Compound, Space group, Theory, Direct absorption edge (α = 1 μm⁻¹) [eV], Calculated absorption edge offset above Eg [eV], Direct absorption edge (α = 10 μm⁻¹) [eV], Direct-transition absorption coefficient α(589 nm) [per μm], "Ideal solar cell efficiency η (thickness L = 0.5 μm, direct absorption) [%]"
Ca5PbSe6, C2/m, r2SCAN+rVV10 shifted to the HSE06 gap, 3.66, 0.56, 4.13, 0.00, 0.7
Cr2 Cs1 Ga1 O8, "P-3m1, trigonal", r2SCAN shifted to the HSE06 gap, 4.04, 0.17, 4.16, 0.00, 0.0